## Sr3Fe2O5 (Immm)
SevenNet-0 (machine-learned potential) results
G_VRH: 42.64 GPa
isotropic Young's modulus in the Voigt–Reuss–Hill (VRH) scheme: 109.9 GPa

## MgAs2O6 (C2/m)
PBEsol results
density: 4.006 g cm⁻³
average distance from each atom to its closest neighbor: 1.741 Å
lattice constant a: 9.744 Å
unit-cell parameter b: 3.704 Å
c: 6.337 Å
interaxial angle β in the conventional cell: 101.7 degrees

## NbSSe (P6₃mc), 2D sheet, 3-layer slab
PBE+rVV10L results
remark: doubtful
vacuum work function: 5.67 eV

## niobium molybdenum sulfide NbMoS₄ (Pmn2₁)
PBE results
density of states N(E) averaged over approximately E_F ± 0.4 eV: 0.635 states/eV per atom

## ordered Sn₀.₅Ge₀.₅Se₂, 2D sheet
SCAN results
m_e*: 0.37 m_0

## Hf3SSe5 (R3), sheet, 2 layers
optB88-vdW results
ionisation energy: 5.99 eV

## vanadium tantalum niobium carbide V₃TaNb₂C₆ (P6̄)
PBEsol results
calculated E_gap: 0.00 eV

## Na6ZnSe2S2 (Cmc21)
PBEsol results
formation energy: -1.02 eV per atom

## W-Mo-Ag-Al compound WMoAgAl₅ (P4/mmm), Mg substituting for Ag (MgAg), 1 in every 4 substituted
LDA results
remark: doubtful: the average over energy may be far from the value at the Fermi level itself, and can even change the other way
density of states N(E) averaged over approximately E_F ± 0.4 eV: 0.254 states/eV per atom

## Ta-W compound TaW, thin (100)-oriented layer, approx. thickness 8 Å, Mo instead of the outermost Ta
PBEsol results
average distance from each atom to its closest neighbor: 2.662 Å
thickness t measured between outermost atomic centres: 5.989 Å
distance from a substituted site to the nearest host atom in the film: 2.635 Å

## A15 Nb₃Ga, Zr substituting for Nb (ZrNb), 1 in every 24 substituted
PBE results
density of states N(E) averaged over approximately E_F ± 0.4 eV: 1.263 states/eV per atom

## HfTi3CN (Amm2)
PBEsol results
lattice constant a: 3.117 Å
unit-cell parameter b: 6.983 Å
c: 7.283 Å

## In₂GaAsSb₂ (P3m1)
PBEsol results
formation energy: -0.11 eV per atom

## ordered Mg₀.₄Cd₀.₆Se₀.₂Te₀.₈ (Cm)
SevenNet-l3i5 (machine-learned potential) results
formation energy: -0.68 eV per atom

## ordered Ga₀.₄Al₀.₆P₀.₄As₀.₆ (Imm2)
PBEsol results
lowest zone-center optical phonon frequency (negative if imaginary): 65.15 cm-1

## Ga₂NP (P3m1), neutral vacancy on the N sublattice (VN), 36-atom host supercell
PBEsol results
density of states N(E) averaged over approximately E_F ± 0.4 eV: 0.154 states/eV per atom

## In6Se5S (Cm)
PET-OMat-S+D3(BJ) (machine-learned potential) results
formation energy: -0.51 eV per atom

## ordered GeTe₀.₇₅Se₀.₂₅, 2D sheet
PW91 results
E_vac − E_CBM: 3.64 eV

## NbMoS₂Se₂ (P3m1), As substituting for S (AsS) (next to 3 Mo), biaxial ε_∥ = -0.8% on (0001), doping level 1/8
PET-OMAD-S (machine-learned potential) results
remark: doubtful: it includes the strain energy of another functional's geometry
ΔE_sub: 1.50 eV

## niobium tungsten molybdenum sulfide NbW₂MoS₈ (P6̄m2)
PBE+D3(BJ) results
remark: doubtful
density of states N(E) averaged over approximately E_F ± 0.4 eV: 0.188 states/eV per atom

## (001)-oriented ordered Ge₀.₅Sn₀.₅O₂ surface (P2₁/c), 10.3-Å-thick slab
PBE results
γ_surf: 1.20 J/m²

## wurtzite HgS (P63mc), (10-10) surface, 7.4 Å film
PBE results
γ_surf: 0.13 J/m²

## Co-Ag compound CoAg, thin (112̄0)-oriented layer, approx. thickness 8 Å, Cu instead of the outermost Ag
PBEsol results
vacuum work function: 4.50 eV

## ordered Sn₀.₁Si₀.₄Ge₀.₅ (I4̄m2), neutral Si interstitial (Siᵢ), 30-atom host supercell
r2SCAN results
maximum host-atom displacement: 0.152 Å